Calculated properties

According to HSE, Ca on Al's site next to Ga on Al's site in alpha-Al2O3 [R-3c] (remark: some electrons of Ca_Al–Ga_Al(-3) may be the host's own) has a transition level (-/3-) above Ev of 7.79 eV and a transition level (-/3-) below Ec of 0.32 eV.
According to HSE, a chlorine-for-sulfur substitution neighboring a hydrogen interstitial defect in 2H-tungsten disulphide [P6_3/mmc] has a total magnetization for charge state q = +2 of 0 Bohr magnetons, a total magnetization for charge state q = 0 of 0 Bohr magnetons and a total magnetization for charge state q = -1 of 1 Bohr magnetons.
According to r2SCAN+rVV10 with HSE06 band edges, Br vacancy in RbTi2Br9 [P2/c] (site 4g at 0.29 0.4 0.45) (remark: further charges may be stable) has a donor level (+/0) above Ev of 1.67 eV and a donor level (+/0) below Ec of 1.03 eV.
At the r2SCAN with HSE06 band edges level, Ga on Hg's site in AgHg2GaS4 [I-42m] (in the growth that favours it most) shows a defect formation energy at the valence band maximum (q = +1) of -0.91 eV and a defect formation energy at the valence band maximum (q = 0) of 0.27 eV.
At the r2SCAN with HSE06 band edges level, an arsenic-for-sulfur substitution in tetragonal InPS4 [I-4] (in the growth limit that most favours this defect) shows a defect formation energy with EF halfway between the VBM and CBM of 1.84 eV.
At the r²SCAN level, a (10-1)-oriented surface of monoclinic OsSr2NaO6 [P2_1/c] (terminated by O over O and O) shows an electron work function of 4.30 eV.
At the r²SCAN level, the (111) surface of B2 NiSi [Pm-3m] (ending in half a plane of Ni over Si) shows an electron work function of 4.71 eV. In the lab, NiSi (Pnma) shows a work function of 4.84 eV.
At the r²SCAN level, a (11-20)-oriented surface of rhombohedral PtPbF6 [R-3m] (terminated by 2 F over PbPtF2) shows a calculated band gap energy at the crystal face of 2.06 eV.
At the r²SCAN level, a (011)-oriented surface of orthorhombic AgBaP3O9 [P2_12_12_1] (terminated by BaO over O) shows a scalar surface stress ½ Tr f (positive if tensile) of -0.1 N/m.
According to DD-RSH-CAM, a sulfur-for-oxygen substitution in triclinic Ca2Se3O8 [P-1] (2i site at (0.25, 0.07, 0.96)) has a transition level (4+/2+) above Ev of 2.03 eV, a transition level (4+/2+) below Ec of 4.67 eV, a transition level (2+/0) above Ev of 2.45 eV and a transition level (2+/0) below Ec of 4.25 eV.
According to r2SCAN+rVV10, a (100)-oriented surface of cubic ordered ZnTe0.75Se0.25 [P-43m] (terminated by half a plane of Zn over TeSe, from the bulk band edges) has a VBM depth below vacuum of 5.27 eV.
At the r2SCAN with HSE06 band edges level, a samarium-for-magnesium substitution in orthorhombic MgB2C2 [Cmce] (at (0, 0.22, 0.49), Wyckoff 8f, defect E_form minimized over allowed chemical potentials) shows a defect formation energy at the valence band maximum (q = +1) of -0.12 eV and a defect formation energy at the valence band maximum (q = 0) of 1.26 eV.
According to r²SCAN, a random alloy of B0.867Ni0.133As [F-43m] has a formation energy per atom of -0.03 eV/atom.
According to r2SCAN+rVV10, a (100)-oriented surface of monoclinic dithallium tritelluride [C2/c] (terminated by Te over Tl, from the bulk band edges) has an EA of 4.20 eV.
According to r²SCAN, a (100)-oriented surface of thiospinel Rh2FeS4 (terminated by 2 S over 2 Rh, from the bulk band edges) has a VBM depth below vacuum of 5.64 eV.
At the r²SCAN level, a hafnium–oxygen divacancy in orthorhombic hafnia [Pca2_1] (remark: v_Hf–v_O(-4) may not be converged) shows a metastable transition level (4-/5-) above Ev of 4.98 eV.